HSE06 gives an O_i center in zinc-blende BP [F-43m, no. 216] (neutral) (remark: from a small supercell, whose images affect the defect strongly) a distance between O and its 2nd closest neighboring P atom of 2.39 angstrom, an O–P stretching force constant for the 2nd nearest P atom of 4.3 eV/Å², an O–P distance (3rd nearest P atom) of 2.52 angstrom and an O–P stretching force constant for the 3rd nearest P atom of 4.1 eV/Å².